- amorphous InGaZnO4 of low density (4.75 g/cm³), In atom (bonded to 5 O at 2.03 to 2.26 Å), defect-free, quenched sample 8: r2SCAN (remark: such values missed their lab check, which had only other elements; a learned potential made the glass) nuclear quadrupole interaction constant C_Q(¹¹⁵In) 224 MHz, asymmetry parameter of the nuclear quadrupole interaction 0.78
- amorphous InGaZnO_x (In/Ga/Zn molar ratio 5/1/3), In atom (bonded to 6 O; 3.53 Å from the defect) at an O vacancy (charge 0; the missing O was bonded to 3 In and 1 Zn; nearest metals In at 1.7 Å, In at 1.9 Å, Zn at 2.2 Å, In at 2.7 Å and In at 3.5 Å): r2SCAN (remark: such values missed their lab check, which had only other elements; a learned potential made the glass) nuclear quadrupole interaction constant C_Q(¹¹⁵In) -255 MHz, asymmetry parameter of the nuclear quadrupole interaction 0.56
- a-InZnO (In:Zn = 1:1), In atom (bonded to 5 O; 2.73 Å from the defect) at an O vacancy (charge 0; the missing O was bonded to 3 In and 1 Zn; nearest metals Zn at 1.9 Å, In at 2.1 Å, In at 2.2 Å, In at 2.7 Å and Zn at 3.3 Å): LAK on r2SCAN geometries (remark: such values missed their lab check, which had only other elements; a learned potential made the glass; the structure isn't a minimum in HSE06; it may ionize in a larger cell) nuclear quadrupole interaction constant C_Q(¹¹⁵In) -266 MHz
- amorphous In-Ga-Zn oxide (In:Ga:Zn = 2:2:1), In atom (bonded to 6 O at 2.12 to 2.34 Å) (the higher in coupling of 2 such), defect-free, quenched sample 7: LAK on r2SCAN geometries (remark: such values missed their lab check, which had only other elements; a learned potential made the glass) nuclear quadrupole interaction constant C_Q(¹¹⁵In) 163 MHz
- a-InGaO (In:Ga = 3:1), In atom (bonded to 5 O at 2.03 to 2.31 Å), melt-quench model no. 4, without defects: r2SCAN with semicore states (remark: such values missed their lab check, which had only other elements; a learned potential made the glass) nuclear quadrupole interaction constant C_Q(¹¹⁵In) 306 MHz
- amorphous In-Ga-Zn oxide (In:Ga:Zn = 2:1:1), In atom (bonded to 6 O; 3.85 Å from the defect) at interstitial H (charge -1; as H on metal; nearest metals In at 1.8 Å, Zn at 2.0 Å, In at 2.8 Å, In at 2.9 Å and Ga at 2.9 Å): r2SCAN (remark: such values missed their lab check, which had only other elements; a learned potential made the glass; usually not the lowest form at this charge) nuclear quadrupole interaction constant C_Q(¹¹⁵In) 204 MHz, asymmetry parameter of the nuclear quadrupole interaction 0.66
- amorphous In-Ga oxide (In:Ga = 1:2), In atom (bonded to 5 O; 3.31 Å from the defect) at an O vacancy (charge 0; the missing O was bonded to 1 In and 2 Ga; nearest metals Ga at 1.6 Å, Ga at 1.7 Å, In at 2.2 Å, In at 3.3 Å and Ga at 3.5 Å): r2SCAN (remark: such values missed their lab check, which had only other elements; a learned potential made the glass) nuclear quadrupole interaction constant C_Q(¹¹⁵In) -182 MHz, asymmetry parameter of the nuclear quadrupole interaction 0.51
- amorphous In-Ga-Zn oxide (In:Ga:Zn = 3:1:2), In atom (bonded to 6 O at 2.14 to 2.38 Å), defect-free, quenched sample 7: HSE06 on r2SCAN geometries (remark: such values missed their lab check, which had only other elements; a learned potential made the glass) nuclear quadrupole interaction constant C_Q(¹¹⁵In) -139 MHz
- a-InGaO (In:Ga = 1:1), In atom (bonded to 5 O at 2.07 to 2.27 Å), melt-quench model no. 3, without defects: r2SCAN with semicore states (remark: such values missed their lab check, which had only other elements; a learned potential made the glass) nuclear quadrupole interaction constant C_Q(¹¹⁵In) -161 MHz
- amorphous In-Ga-Zn oxide (In:Ga:Zn = 4:1:1), In atom (neighbours O at 2.13, 2.13, 2.14 and 2.14 Å; H at 1.83 Å; nearest metal Zn at 3.16 Å; 1.83 Å from the defect) at interstitial H (charge -1; as H on metal; nearest metals In at 1.8 Å, Zn at 2.1 Å, In at 2.6 Å, Zn at 2.8 Å and In at 3.0 Å): HSE06 on r2SCAN geometries (remark: such values missed their lab check, which had only other elements; a learned potential made the glass; usually not the lowest form at this charge) nuclear quadrupole interaction constant C_Q(¹¹⁵In) -224 MHz, asymmetry parameter of the nuclear quadrupole interaction 0.81
- amorphous InGaZnO_x (In/Ga/Zn molar ratio 10/1/1), In atom (bonded to 5 O at 2.03 to 2.29 Å), melt-quench model no. 2, without defects: LAK on r2SCAN geometries (remark: such values missed their lab check, which had only other elements; a learned potential made the glass) nuclear quadrupole interaction constant C_Q(¹¹⁵In) 226 MHz
- amorphous InGaZnO_x (In/Ga/Zn molar ratio 5/1/6), In atom (bonded to 5 O; 3.73 Å from the defect) at interstitial H (charge -1; as H on metal; nearest metals Zn at 1.7 Å, Zn at 1.7 Å, Ga at 2.8 Å, Zn at 3.0 Å and In at 3.1 Å): LAK on r2SCAN geometries (remark: such values missed their lab check, which had only other elements; a learned potential made the glass; usually not the lowest form at this charge) nuclear quadrupole interaction constant C_Q(¹¹⁵In) -265 MHz
- amorphous InGaZnO_x (In/Ga/Zn molar ratio 2/1/2), In atom (bonded to 5 O; to 6 O without the defect; 3.62 Å from the defect) at an O vacancy holding one H (charge -1; as H on metal; the missing O was bonded to 2 In and 2 Zn; nearest metals In at 2.2 Å, In at 2.2 Å, Zn at 2.5 Å, Zn at 2.9 Å and Zn at 3.0 Å): r2SCAN (remark: such values missed their lab check, which had only other elements; a learned potential made the glass; it may ionize in a larger cell; metals trap two of the electrons, and in HSE06 such forms are almost never as stable as charge +1; includes a lasting rearrangement of the glass; the sign means little, as η is near 1) nuclear quadrupole interaction constant C_Q(¹¹⁵In) 311 MHz, asymmetry parameter of the nuclear quadrupole interaction 0.92
- amorphous InGaZnO_x (In/Ga/Zn molar ratio 1/1/2), In atom (bonded to 6 O; 2.70 Å from the defect) at interstitial H (charge -1; as a hydroxyl; nearest metals Ga at 2.5 Å, In at 2.7 Å, Ga at 2.8 Å, In at 3.0 Å and Zn at 3.1 Å): HSE06 on r2SCAN geometries (remark: such values missed their lab check, which had only other elements; a learned potential made the glass; the structure isn't a minimum in HSE06; metals trap two of the electrons, and in HSE06 such forms are almost never as stable as charge +1; includes a lasting rearrangement of the glass) nuclear quadrupole interaction constant C_Q(¹¹⁵In) 185 MHz
- a-InGaO (In:Ga = 2:1), In atom (bonded to 6 O at 2.08 to 2.25 Å), melt-quench model no. 2, without defects: r2SCAN (remark: such values missed their lab check, which had only other elements; a learned potential made the glass) nuclear quadrupole interaction constant C_Q(¹¹⁵In) -160 MHz, asymmetry parameter of the nuclear quadrupole interaction 0.41
- amorphous InGaZnO_x (In/Ga/Zn molar ratio 1/3/6), In atom (bonded to 5 O; to 6 O without the defect; 2.63 Å from the defect) at an O vacancy holding one H (charge +1; as H on metal; the missing O was bonded to 1 In, 2 Ga and 1 Zn; nearest metals Ga at 1.8 Å, Zn at 1.9 Å, In at 2.6 Å, Ga at 2.9 Å and Ga at 3.3 Å): LAK on r2SCAN geometries (remark: such values missed their lab check, which had only other elements; a learned potential made the glass; includes a lasting rearrangement of the glass) nuclear quadrupole interaction constant C_Q(¹¹⁵In) 320 MHz
- In₂O₃ with an amorphous structure, In atom (neighbours O at 2.08, 2.09, 2.12, 2.20 and 2.46 Å; nearest metal In at 3.26 Å; 3.09 Å from the defect) at interstitial H (charge +1; as a hydroxyl; nearest metals In at 2.9 Å, In at 2.9 Å, In at 2.9 Å, In at 3.1 Å and In at 3.1 Å): HSE06 on r2SCAN geometries (remark: such values missed their lab check, which had only other elements; a learned potential made the glass) nuclear quadrupole interaction constant C_Q(¹¹⁵In) 212 MHz, asymmetry parameter of the nuclear quadrupole interaction 0.24
- amorphous In-Ga-Zn oxide (In:Ga:Zn = 1:2:1), In atom (neighbours O at 2.06, 2.09, 2.12, 2.17 and 2.37 Å; nearest metal Zn at 2.86 Å; 3.92 Å from the defect) at an O vacancy (charge +2; the missing O was bonded to 1 In and 2 Ga; nearest metals In at 1.8 Å, Ga at 1.9 Å, Ga at 2.2 Å, Ga at 3.5 Å and Zn at 3.7 Å): HSE06 on r2SCAN geometries (remark: such values missed their lab check, which had only other elements; a learned potential made the glass; includes a lasting rearrangement of the glass) nuclear quadrupole interaction constant C_Q(¹¹⁵In) 247 MHz, asymmetry parameter of the nuclear quadrupole interaction 0.37
- a-InZnO (In:Zn = 1:5), In atom (with a share of the trapped electrons; neighbours O at 2.20, 2.20, 2.25 and 2.46 Å; nearest metal Zn at 2.85 Å; 3.07 Å from the defect) at interstitial H (charge -1; as a hydroxyl; nearest metals Zn at 2.3 Å, Zn at 2.4 Å, Zn at 2.4 Å, Zn at 2.5 Å and In at 2.8 Å): r2SCAN (remark: such values missed their lab check, which had only other elements; a learned potential made the glass; it may ionize in a larger cell; metals trap two of the electrons, and in HSE06 such forms are almost never as stable as charge +1; the sign means little, as η is near 1) nuclear quadrupole interaction constant C_Q(¹¹⁵In) 141 MHz, asymmetry parameter of the nuclear quadrupole interaction 0.88
- amorphous InGaZnO_x (In/Ga/Zn molar ratio 3/2/1), In atom (bonded to 5 O; 2.54 Å from the defect) at interstitial H (charge -1; as a hydroxyl; nearest metals Zn at 2.3 Å, In at 2.5 Å, Ga at 2.6 Å, In at 2.8 Å and In at 3.4 Å): r2SCAN (remark: such values missed their lab check, which had only other elements; a learned potential made the glass; it may ionize in a larger cell; metals trap two of the electrons, and in HSE06 such forms are almost never as stable as charge +1) nuclear quadrupole interaction constant C_Q(¹¹⁵In) -135 MHz, asymmetry parameter of the nuclear quadrupole interaction 0.56
- amorphous InGaZnO_x (In/Ga/Zn molar ratio 3/1/1), In atom (bonded to 5 O; to 6 O without the defect; 3.01 Å from the defect) at an O vacancy holding one H (charge +1; as H on metal; the missing O was bonded to 1 In and 3 Zn; nearest metals Zn at 2.0 Å, Zn at 2.1 Å, Zn at 2.4 Å, In at 2.5 Å and In at 3.0 Å): r2SCAN (remark: such values missed their lab check, which had only other elements; a learned potential made the glass; the sign means little, as η is near 1) nuclear quadrupole interaction constant C_Q(¹¹⁵In) -234 MHz, asymmetry parameter of the nuclear quadrupole interaction 0.95
- a-InZnO (In:Zn = 2:1), In atom (neighbours O at 2.07, 2.11, 2.13, 2.21, 2.24 and 2.35 Å; nearest metal Zn at 3.06 Å; 2.6 Å from the defect) at interstitial H (charge +1; as a hydroxyl; nearest metals Zn at 2.3 Å, In at 2.6 Å, In at 2.6 Å, Zn at 2.6 Å and In at 2.9 Å): HSE06 on r2SCAN geometries (remark: such values missed their lab check, which had only other elements; a learned potential made the glass) nuclear quadrupole interaction constant C_Q(¹¹⁵In) 220 MHz, asymmetry parameter of the nuclear quadrupole interaction 0.62
- amorphous InGaZnO_x (In/Ga/Zn molar ratio 1/4/1), In atom (bonded to 5 O at 2.08 to 2.20 Å), melt-quench model no. 2, without defects: r2SCAN (remark: such values missed their lab check, which had only other elements; a learned potential made the glass) nuclear quadrupole interaction constant C_Q(¹¹⁵In) 91 MHz, asymmetry parameter of the nuclear quadrupole interaction 0.88
- amorphous InGaZnO_x (In/Ga/Zn molar ratio 1/1/4), In atom (bonded to 5 O at 2.06 to 2.15 Å), melt-quench model no. 4, without defects: HSE06 on r2SCAN geometries (remark: such values missed their lab check, which had only other elements; a learned potential made the glass) nuclear quadrupole interaction constant C_Q(¹¹⁵In) 209 MHz